Simulation summary

PBEsol gives HfZrMoAu intermetallic in F-43m a phonon-limited resistivity at 300 K of 19.5 μΩ cm. r2SCAN predicts that RhCuAl<sub>2</sub> intermetallic in Fm-3m has a phonon-limited resistivity at 300 K of 10.7 μΩ cm. PBEsol predicts that Hf2PdN in R3m has a phonon-limited resistivity at 300 K of 45.8 μΩ cm. PBEsol predicts that the silver nickel arsenide Ag<sub>2</sub>Ni<sub>3</sub>As in R-3m has a phonon-limited resistivity at 300 K of 24.2 μΩ cm. r2SCAN gives the tantalum zirconium molybdenum phosphide Ta<sub>2</sub>ZrMoP<sub>4</sub> in Pmm2 (remark: doubtful) a phonon-limited resistivity at 300 K of 46.5 μΩ cm. r2SCAN predicts that Ta<sub>5</sub>Mo intermetallic in Cmmm has a phonon-limited resistivity at 300 K of 18.8 μΩ cm. PBEsol gives ScZrNi4Al2 in P-6m2 a phonon-limited resistivity at 300 K of 28.2 μΩ cm. PBEsol predicts that LaRu2GeSi in I4mm (on the lattice of LaCo2GeSi) has a phonon-limited resistivity at 300 K of 18.8 μΩ cm.